Simulation summary

transition-state theory on HSE06-D3(BJ)//r2SCAN+rVV10 gives the reaction Mo(CO)6 → MoC6O6* (in which the surface's Si-O bond parts) on dried non-crystalline SiO$_{2}$ featuring exposed, strained Si sites and free OH groups at an areal density of 1.4 nm⁻² (1.45 nm² slab cell, gas phase at 10 Pa) (remark: r2SCAN+rVV10 missed its lab check on sticking probabilities; one patch of a glass that a learned potential made; the slab has a lower form; with estimated vibrations) a log k (base 10, k in s⁻¹) for the surface reaction from the adsorbed state at 250 °C of -1.4.

transition-state theory on optB88-vdW//r2SCAN+rVV10 gives the reaction [C5H14NSi]* + AlCl3 → Cl* + [C5H14NSi]AlCl2* at a full inhibitor layer of (dimethylamino)trimethylsilane (bound by SiMe3(NMe2) → SiC5H14N* + ½ H2; 1.9 per nm²) on bare Ru(0001) slab (1.57 nm² slab cell, gas phase at 10 Pa) (remark: not checked against measurements; from a constrained structure, not a true saddle; with estimated vibrations) a log k (base 10, k in s⁻¹) for the surface reaction from the adsorbed state at 250 °C of -6.0.

transition-state theory on ωB97M-V//r2SCAN+rVV10 gives the reaction RuCpEt(CO)2 → Ru(C5H5)Et(CO)* + CO (RuCpEt(CO)2 = dicarbonyl(cyclopentadienyl)(ethyl)ruthenium) on amorphous Si$_{3}$N$_{4}$ with 4.3×10¹⁴ cm⁻² NH$_{2}$ and 4.3×10¹⁴ cm⁻² NH (1.16 nm² slab cell, gas phase at 10 Pa) (remark: r2SCAN+rVV10 missed its lab check on sticking probabilities; an approximate top, which may be no true saddle; its edge-sharing tetrahedra may be unusually reactive; one patch of a glass that a learned potential made; the slab has a lower form; with estimated vibrations) a log k (base 10, k in s⁻¹) for the surface reaction from the adsorbed state at 250 °C of -6.0.

transition-state theory on rev-vdW-DF2//r2SCAN+rVV10 predicts that the reaction SiMe2(C2H4CF3)(NMe2) → SiMe2(C2H4CF3)* + NMe2* (SiMe2(C2H4CF3)(NMe2) = (dimethylamino)dimethyl(3,3,3-trifluoropropyl)silane) on amorphous Al$_{2}$O$_{3}$ with 7.2×10¹⁴ OH/cm² (1.11 nm² slab cell, gas phase at 10 Pa) (remark: this method missed its lab check on sticking probabilities; crowded by its periodic images; one patch of a glass that a learned potential made; other bonds change too; the slab has a lower form; with estimated vibrations) has a log k (base 10, k in s⁻¹) for the surface reaction from the adsorbed state at 250 °C of -3.3.